Calculated properties

isolated neutral Ne–Si atom pair, lowest electronic state found, classical scattering by the repulsive part of the potential, by centre-of-mass energy | scalar-relativistic MP2 (remark: not checked against measurements) | diffusion cross-section Q⁽¹⁾ at E = 100 eV: 2.20 Å² | diffusion cross-section Q⁽¹⁾ at E = 300 eV: 1.27 Å² | diffusion cross-section Q⁽¹⁾ at E = 1000 eV: 0.519 Å² | diffusion cross-section Q⁽¹⁾ at E = 3000 eV: 0.207 Å²
the gas-phase dissociative electron attachment e⁻ + HfHF3 → HfHF2 + F⁻ | PBE0-D3(BJ)//ωB97X-D3(BJ) (remark: not checked against measurements) | thermodynamic threshold (T = 0 K): 3.75 eV
a free-standing (011) film of 7 cation layers cut from monoclinic (P21/c) HfO2, bare | one-shot HSE06 on r2SCAN+rVV10 orbitals and geometries (remark: not checked against measurements; the k-mesh can miss a band edge) | depth of the bulk conduction band minimum below the higher of the two surface vacuum levels: 1.84 eV | electron affinity from the bulk CBM at the surface with the lower vacuum level: 1.35 eV
isolated neutral Ar–Zn atom pair, lowest electronic state found, head-on collision, by centre-of-mass energy | scalar-relativistic PBE0 (remark: not checked against measurements) | minimum approach distance at an energy of 1000 eV: 0.507 Å | minimum approach distance at an energy of 3000 eV: 0.3368 Å
free-standing (101) slab of tetragonal (P42/nmc) ZrO2 with 5 cation layers, indexed on a 3.6 × 3.6 × 5.2 Å cell, at -1.5% biaxial strain, bare | r2SCAN+rVV10 (remark: this method missed its lab check) | cation layer 1–2 spacing change vs. bulk (layer 1 at surface, avg. of both sides): -2.6 % | cation layer 2–3 spacing change vs. bulk (layer 1 at surface, avg. of both sides): -0.9 %
amorphous SiC:H with a hydrogen content of 42 at.% (simulation cell Si40C44H60), reaction Si-Si + H2 → Si-H + H-Si of one molecule with one Si-Si bond, lowest found in a search over such bonds | r2SCAN on r2SCAN+rVV10 geometries (remark: the same calculation in r2SCAN+rVV10 missed its lab check on reaction energies; the glass is a bond-switching model) | reaction energy ΔE referenced to the isolated molecule and the bare glass, negative if favorable: -0.74 eV
hydroxylated wurtzite ZnO(0001), with 5.6 bridging OH per nm², band of the Mo-O stretch of OH bonded to Mo and Zn (mixed with the skeletal bend at Zn bonded to four O; bend of OH bonded to three Zn; one mode per cell) at the reacting site after the step O-H* + MoO2Cl2 → O-MoO2Cl* + HCl, 1.1 nm² cell | r2SCAN+rVV10 (remark: such values missed their lab check in r2SCAN+rVV10; the slab has an unscreened polarization field; the product may have lower forms) | harmonic frequency: 484 1/cm
gaseous ClO3F, name: fluorotrioxochlorine | PBE0-D3(BJ)//ωB97X-D3(BJ) (remark: not checked against measurements) | first vertical ionization energy: 12.99 eV | adiabatic ionisation potential (AIP): 12.77 eV | adiabatic electron affinity Eea: 2.70 eV | E(neutral) − E(anion) at the anion's equilibrium geometry: 4.72 eV